With optB88-vdW//rev-vdW-DF2, we obtain for the elementary step CCHCHC(C)CCHO* + * → CCHCHC(C)C* + HCO* on Ru(0001) (remark: the same calculation in rev-vdW-DF2 missed its lab check) an E_TS − E_IS, with the adsorbed reactant as initial state of 0.83 eV.